{"formula": "alpha-V2O5", "sg": "Pmmn", "xc": "WC", "calculated widest gap near the Fermi level [eV]": 1.809, "calculated gap between filled and empty levels [eV]": 1.809, "observed": "band gap = 2.23 eV"}
{"formula": "tetragonal Ba2SrHf2O7", "sg": "I4/mmm", "case": "neutral antisite strontium on the hafnium sublattice, 24-atom supercell", "xc": "SOGGA11-X", "calculated widest gap near the Fermi level [eV]": 3.554, "calculated gap between filled and empty levels [eV]": 0.000, "net spin moment of the cell [μB]": 2, "largest spin moment on one atom [μB]": 0.698}
{"formula": "Pb8Se3Te5", "sg": "Pmm2", "case": "neutral Pb vacancy (site 2 of 6), 32-atom cell", "xc": "HSE06", "calculated widest gap near the Fermi level [eV]": 0.933, "calculated gap between filled and empty levels [eV]": 0.000}
{"formula": "monoclinic Rb2YScSe4", "sg": "P2/m", "case": "hafnium substitutional on scandium, 1 of 4 replaced", "xc": "HSE06", "remark": "doubtful: a missing or small moment may come from starting with too little spin, or none", "calculated widest gap near the Fermi level [eV]": 2.326, "calculated gap between filled and empty levels [eV]": 0.000, "net spin moment of the cell [μB]": 0.000, "largest spin moment on one atom [μB]": 0.000}